First-principles data

formula & space group & case & theory & remark & result \\
\hline
adsorbed layer of H atoms on Si-terminated C54-TiSi$_2$(111) & - & A = 1.36 nm² & RPBE//rev-vdW-DF2 & not checked against measurements; the surface itself rearranges & mean energy of formation per adsorbate from H$_2$(g) at 13.2 per nm² -0.07 eV; mean energy of formation per adsorbate from H$_2$(g) at 13.9 per nm² -0.07 eV; mean energy of formation per adsorbate from H$_2$(g) at 17.6 per nm² -0.04 eV; mean energy of formation per adsorbate from H$_2$(g) at 22.0 per nm² -0.03 eV; mean energy of formation per adsorbate from H$_2$(g) at 23.5 per nm² 0.00 eV \\
wurtzite AlN doped with 16.7% Lu on the cation sites & - & (0001) film, 0% biaxial strain, one Al$_{40}$Lu$_8$N$_{48}$ SQS & r²SCAN & the same calculation in r2SCAN+rVV10 missed its lab check & squared thickness-mode coupling factor k_t² 10.5 % \\
iPr-amd adsorbed on Ni-terminated δ-Ni2Si(100) (axes b < a < c) & - & iPr-amd: N,N'-diisopropylacetamidinate & rev-vdW-DF2 & - & net adsorbate charge (Bader partitioning of the electron density) -0.61 e; change in work function due to adsorption of one adsorbate per 1.57 nm² -1.02 eV; maximum harmonic vibrational wavenumber of the adsorbate 3065 cm⁻¹ \\
hydroxylated m-ZrO$_2$(001), OH_br density = 7.5 nm⁻² (br = bridging) & - & reaction O-H* + Ti(OiPr)4 → O-Ti(OiPr)3* + iPrOH (first ligand exchange), surface supercell of 1.07 nm² & HSE06-D3(BJ)//r2SCAN+rVV10 & r2SCAN+rVV10 missed its lab check on barriers & energetic span δE, max(E$_j$ − E$_i$) with state j after state i, desorption included 1.32 eV \\
bare Mo(110) & - & reaction C4H10O3P* → C4H10O2P* + O* at a full inhibitor layer of butylphosphonic acid (bound by BuPO3H2 → PC4H10O3* + ½ H2; 5.9 per nm²), 1.54 nm² cell & r2SCAN+rVV10 & a structure isn't fully relaxed; other bonds change too & transition-state Bader charge of the reacting Mo atom 0.41 e; transition-state Bader charge of the reacting P atom 2.52 e; transition-state Bader charge of the reacting O atom -1.13 e \\
polar orthorhombic Hf$_{0.5}$Zr$_{0.5}$O$_2$ (space group 29) with cation-site Ca at 3.12% and compensating O vacancies on 1.56% of the O sublattice & - & (001) film, 0% biaxial strain, one Zr$_{16}$Hf$_{15}$CaO$_{63}$ SQS, lowest-barrier unconstrained switching path found, 32 f.u. & r²SCAN & not checked against measurements & energy barrier for polarization reversal 36.8 meV per formula unit \\
noncrystalline SiO$_2$ with a surface Si-CH$_3$ concentration of 4.1 per nm² & - & reaction C-H* + RuO4 → C-(RuO4·H)*, supercell area of 1.45 nm² & HSE06-D3(BJ)//r2SCAN+rVV10 & not checked against measurements; may include the release of crowding strain; one patch of a glass that a learned potential made; the slab may have a lower form & ΔE, separated reactants → adsorbed products, annealed surface -1.90 eV \\
surface dissociation step SiI$_4$* + * → SiI$_3$* + I* on Co/Si-terminated CoSi(100) & - & - & RPBE//rev-vdW-DF2 & not checked against measurements; an adsorbate has partly split & Δ$_r$E for separately adsorbed species -0.55 eV \\
interstitial O in amorphous InGaZnO4 of low density (4.75 g/cm³) & - & at a site where it rests at charge 0 as a peroxide ion, with O bonded to Ga at 1.84 Å, and O bonded to Zn at 1.90 Å, In at 2.18 Å, Fermi level at the conduction band minimum, against ½O2 & HISS & a learned potential made the glass; not checked against measurements, and a related check on crystals missed; a single hole may be bound too weakly; one site in one model & E$_{form}$, charge state -1 -0.21 eV \\
amorphous Al$_2$O$_3$ with 7.2 OH groups/nm² & - & surface O atom (bonded to H and 2 Al; donating an H bond to O; 2.5 Å below the adsorbate-free surface's top heavy atom) beside intact adsorbed WF6, adsorbed at an areal density of 0.90/nm² & r2SCAN ΔSCF on r2SCAN+rVV10 geometries & its lab check passed, but had no case like this; one small patch, and a learned potential made the glass; the surface is metastable, as it has a lower form; a bond of the surface opens & O 1s core ionization energy (relative to the vacuum level of the surface with no adsorbate, calibrated using one experimental peak) 538.00 eV; O 1s BE shift from the substrate signal 1.97 eV; O 1s initial-state shift vs. the substrate line 1.39 eV; final-state term of ΔE$_B$(O 1s) relative to the substrate peak 0.58 eV \\
a-InGaZnO (In:Ga:Zn = 5:1:6) & - & H atom (of a hydroxyl; nearest O at 0.968 and 2.09 Å; its O has Zn at 2.03 Å (which has 6 O), In at 2.16 Å (5 O)) at interstitial H (charge -1; as a hydroxyl; nearest metals Zn at 2.5 Å, In at 2.6 Å, In at 2.6 Å, Ga at 2.7 Å and Zn at 2.9 Å) & HSE06 on r2SCAN geometries & such values missed their lab check, which had only other elements; a learned potential made the glass; it may ionize in a larger cell; metals trap two of the electrons, and in HSE06 such forms are almost never as stable as charge +1 & C_Q (e²qQ/h) of ²H 0.289 MHz; asymmetry parameter of the nuclear quadrupole interaction 0.05 \\
AlN(10$\bar{1}$0) with 1 ML NH$_2$ atop surface Al and 1 ML H atop surface N (one per site) & - & band of the bend of NH bonded to three Al (12 modes per cell), simulation cell of 0.9 nm² & PBEsol & not checked against measurements & infrared intensity per cell for polarization perpendicular to the surface 2.0 km/mol \\
HfO2/SiO2 on Si(110) & - & Hf atom (bonded to 6 O at 2.01 to 2.20 Å; 5.0 Å into the amorphous HfO2 from the SiO2/HfO2 interface nearest the channel's upper face) in a stack & r2SCAN ΔSCF on HSE06 geometries & atoms' shifts narrowly missed their lab check; one small model of the interface; a final state kept from drawing electrons into an empty level; the frozen core made Hf's shifts 21% too large in test molecules & ΔBE(Hf 4f) vs. the amorphous HfO$_2$ interior mean 0.16 eV \\
anatase-phase TiO$_2$ & - & -3% biaxially strained (001) film, I41/amd structure, axes as in the parent anatase cell, a ≤ b, single-domain fixed-strain response at 0 K & LDA & the same calculation in r2SCAN+rVV10 missed its lab check; its symmetry isn't settled & average total (electronic + ionic) dielectric constant 30.7; static out-of-plane permittivity 26.0; static κ along the a axis 33.0; static relative permittivity along the b axis 33.0; c-axis static κ 26.0 \\
5-layer stack of BN in Ab Ba Cb Ba Ab stacking & - & anion positions in capital letters, lowest atomic plane first & LDA & not checked against measurements & lattice constant (fixed at the monolayer value) 2.489 Å; electrostatic potential of the top vacuum region relative to the bottom one 0.0 mV; out-of-plane 2D polarization (positive upward) 0.000 pC/m \\
Ir & Fm-3m & interstitial C at the 1/2⟨110⟩ 60° dislocation, Burgers vector 1/2⟨110⟩, line along ⟨110⟩, glide plane (111), one defect per 8.1 Å of line & r2SCAN on PBEsol geometries & this method missed its lab check in other metals & defect–dislocation binding energy, positive for attraction 1.66 eV \\
EtOH adsorbed on fluorinated monoclinic HfO2(001), with 7.6 bridging F per nm² & - & coverage 0.95 per nm², intact & HSE06-D3//r2SCAN+rVV10 & not checked against measurements; one of several forms of this termination; the surface is metastable, as it has a lower form & adsorbate binding energy E$_b$ (more negative = stronger binding) -1.51 eV \\
amorphous Si2N2O with 1.7 NH2, 3.4 OH and 3.4 NH per nm² & - & reaction N-H* + PH2(tBu) → N-PH2* + isobutane (PH2(tBu) = (tert-butyl)phosphine), 1.18 nm² cell & r2SCAN+rVV10 & this method missed its lab check on barriers; its edge-sharing tetrahedra may be unusually reactive; one patch of a glass that a learned potential made; the slab has a lower form & activation barrier relative to the adsorbed state 3.14 eV; transition-state energy referenced to the reactants at infinite separation 2.60 eV \\
Ru & P63/mmc & Ge on Ru's site at the top of the slip by 1/3[1-100] on (0001) & r²SCAN & - & Bader charge on Ge at the site closest to the fault plane 0.14 e; nearest-neighbor distance of Ge on the site nearest the fault plane 2.62 Å; net atomic charge of Ge from Bader analysis, far from the fault 0.18 e; d$_{NN}$(Ge) far from the fault 2.663 Å; defect relaxation volume away from the fault, in the bulk-like region 0.8 Å3 \\
the reaction CH3CHC* + O* → CH2CHC* + OH* on Co(0001) & - & - & r2SCAN+rVV10//rev-vdW-DF2 & not checked against measurements & Δ$_r$E for separately adsorbed species -0.04 eV \\
gas-phase reaction ZrPh(NMe2)3 → Zr(NMe2)3 + Ph & - & - & ωB97M(2)//PBE0-D3(BJ) & not checked against measurements & ΔH$_{diss}$(298 K) of the bond 363.0 kJ mol⁻¹ \\
substitutional Cu at a top-layer Al site of the Al-terminated θ-CuAl$_2$(001) surface & - & - & RPBE on rescaled rev-vdW-DF2 geometries & the same calculation in rev-vdW-DF2 missed its lab check on pure metals & Cu_Al defect formation energy with chemical potentials from solid Cu and solid Al 0.19 eV; segregation energy relative to the equivalent site 4.7 Å below the surface (negative if this site is favored) -0.06 eV \\
surface dissociation step CH$_3$CHCHC(CH$_3$)O* + * → CH$_3$CCHC(CH$_3$)O* + H* on Al/Sc-terminated Al$_3$Sc(111) & - & - & harmonic transition-state theory on optB88-vdW//rev-vdW-DF2 & the same calculation in rev-vdW-DF2 missed its lab check on barriers & lg(k$_{fwd}$/s⁻¹) at 200 °C 5.0; lg(k$_{fwd}$/s⁻¹) at 300 °C 6.5; lg(k$_{fwd}$/s⁻¹) at 400 °C 7.5; log10 of the reverse rate coefficient in s⁻¹ per surface site at 300 °C, for unit coverages of the reacting species 3.9; log10 of the reaction probability per gas-surface collision at 300 °C 0.0 \\
the gas-phase reaction SnCl3(NHtBu) → SnCl3 + NHtBu & - & - & ωB97M(2)//PBE0-D3(BJ) & not checked against measurements & ΔH$_{diss}$(298 K) of the bond 293.2 kJ mol⁻¹ \\
Cl substituting for Si at the coincidence interface of B20 CoSi(001) with Ti(0001) & - & substituting for Si 0.2 Å from the interface plane, towards the Ti, one solute atom per 1.15 nm², matched at 6:15 surface cells, rotated by 0°, Ti strained by 3.4% and -0.5% & r²SCAN & not checked against measurements; an idealized interface, with no sites tried inside the Ti; the partner has distorted; a lower structure may exist; a lower, rearranged form isn't counted; the host has moments that may be an artifact; the interface was relaxed in a higher electronic state; the solute relaxes over 1 Å off that site & impurity segregation energy with respect to a substitutional lattice site in bulk CoSi (negative if bound) -3.02 eV \\
Cu & Fm-3m & Ta-B pair (Ta on Cu's site and interstitial B), 108-site supercell, 2.44 Å apart, sharing 3 host neighbours, B beside 6 Cu & r²SCAN & not checked against measurements; the lone B has another site of nearly the same energy & binding energy (positive for attraction) 0.445 eV \\
reaction Rh(EtCp)* → Rh(cyclo[C(CHCH3)CHCHCHCH])* + H* on Rh(111) & - & - & r2SCAN+rVV10//rev-vdW-DF2 & this method puts whole depositions too far uphill; the slab's lower magnetic state isn't used & Δ$_r$E for separately adsorbed species -0.47 eV \\
monoclinic Ga$_2$O$_3$ & - & boron incorporated on the gallium sublattice, neutral, B off-center at the tetrahedral Ga site, defect concentration 1 × 10²⁰ cm⁻³ & PBEsol (partly with r2SCAN force constants) + T-matrix and Boltzmann transport & the same calculation in r2SCAN missed its lab check; the longest shear waves are probably too slow & defect contribution to the mean phonon scattering rate at 1 THz 0.44 ns⁻¹ \\
rhombohedral AlF$_3$ & - & zinc in an interstitial position & G0W0 from r2SCAN + r2SCAN relaxation energies & a lower state may be missing; the host's gap may be too narrow; not converged with the cell's size; not checked against measurements & (+/0) CTL above the VBM 9.35 eV \\
bare Si(100), with buckled dimers (p(2×2)) & - & one impact of a neutral 12 eV He atom, incident along the normal, aimed at a point 0.1 Å from the middle of the widest gap between the top atoms, on a line that passes 2.00 Å from Si 1.4 Å below the top and 0.10 Å from Si 2.7 Å below the top, slab at 0 K & r2SCAN molecular dynamics & one trajectory, not a mean & maximum penetration depth of He below the topmost surface atom (negative if above it) 1.70 Å; shortest distance reached between the projectile and any silicon atom 1.04 Å; maximum recoil energy of any Si target atom 3.00 eV \\
4H-SiC & P63mc & P on Si's site next to interstitial O, 4H polytype, charge -1, on the Si site with 4 C at 1.88 to 1.89 Å, atom: P with 1 O at 1.77 Å and 4 C at 1.88 to 1.92 Å, part of the defect & r2SCAN ΔSCF & such values missed their lab check, which had only other elements & P 2p core-level shift with respect to P_Si in the +1 charge state -0.94 eV; initial-state contribution to the P 2p core-level shift relative to substitutional P on the Si site in charge state +1 -0.84 eV; final-state contribution to the P 2p core-level shift relative to P on the Si site in charge state +1 -0.10 eV \\
an isolated pair of neutral K and Hf atoms & - & lowest electronic state found, positive if the Hf end is positive & scalar-relativistic r2SCAN & - & electric dipole moment at an internuclear distance of 0.7 Å -0.73 D; electric dipole moment at an internuclear distance of 0.8 Å -0.52 D; electric dipole moment at an internuclear distance of 0.9 Å 0.34 D; electric dipole moment at an internuclear distance of 1 Å -0.57 D; electric dipole moment at an internuclear distance of 1.1 Å -0.25 D; electric dipole moment at an internuclear distance of 1.2 Å -0.12 D \\